First-principles data

At the r²SCAN level, Mn6NiSnZn in No. 156 shows an in-plane strain for the best simple symmetry-conserving match to the cobalt (0001) substrate of 2.3 %.